Relaxed structures from a DFT study of these cases:
- cleavage on the (211) plane of Nb (Im-3m)
- the (211) surface of Nb (Im-3m)

They can include metastable forms, forms that only their symmetry keeps from distorting, and reference structures, such as a clean host or a free molecule. Many lattices were held, and may come from another functional. Learned potentials proposed many of the starting structures, and made any amorphous part.

A slab (12 Nb atoms), relaxed in r2SCAN with the first 4 atoms held:
12
Lattice="2.8608 0 0 0 4.6717 0 0 0 27.3" pbc="T T F"
Nb 1.907 2.337 11.644
Nb 0 0.001 12.993
Nb 0.954 2.337 14.342
Nb 1.907 0.001 15.69
Nb 0.745 2.332 6.473
Nb 1.839 4.671 7.622
Nb 2.778 2.336 8.951
Nb 0.901 0.001 10.335
Nb 0.053 2.337 17
Nb 1.037 0.002 18.383
Nb 1.975 2.338 19.713
Nb 0.208 0.006 20.861

A slab (24 Nb atoms), relaxed in r2SCAN with the first 8 atoms held:
24
Lattice="2.8608 0 0 0 9.3434 0 0 0 27.3" pbc="T T F"
Nb 1.907 2.336 11.644
Nb 1.907 7.008 11.644
Nb 0 0 12.993
Nb 0 4.672 12.993
Nb 0.954 2.336 14.342
Nb 0.954 7.008 14.342
Nb 1.907 0 15.69
Nb 1.907 4.672 15.69
Nb 0.745 2.336 6.473
Nb 0.745 7.008 6.473
Nb 1.838 0 7.623
Nb 1.838 4.672 7.623
Nb 2.778 2.336 8.951
Nb 2.778 7.008 8.951
Nb 0.901 0 10.335
Nb 0.901 4.672 10.335
Nb 0.053 2.336 17
Nb 0.053 7.008 17
Nb 1.037 0 18.383
Nb 1.037 4.672 18.383
Nb 1.976 2.336 19.712
Nb 1.976 7.008 19.712
Nb 0.209 0 20.861
Nb 0.209 4.672 20.861

A slab (24 Nb atoms), relaxed in r2SCAN with the first 6 atoms held:
24
Lattice="2.8608 0 0 0 9.3434 0 0 0 28.7" pbc="T T F"
Nb 2.86 0 12.993
Nb 2.86 4.672 12.993
Nb 0.952 2.336 14.342
Nb 0.952 7.008 14.342
Nb 1.906 0 15.69
Nb 1.906 4.672 15.69
Nb 1.013 2.336 6.553
Nb 1.902 0.061 7.645
Nb 1.902 4.611 7.645
Nb 2.778 7.008 8.901
Nb 0.037 2.336 9.049
Nb 0.935 4.704 10.294
Nb 0.935 9.312 10.294
Nb 1.879 7.008 11.632
Nb 1.931 2.336 11.663
Nb 2.834 7.008 17.02
Nb 0.026 2.336 17.052
Nb 0.97 0.032 18.39
Nb 0.97 4.64 18.39
Nb 1.867 7.008 19.634
Nb 1.988 2.336 19.783
Nb 0.003 4.733 21.039
Nb 0.003 9.283 21.039
Nb 0.892 7.008 22.131
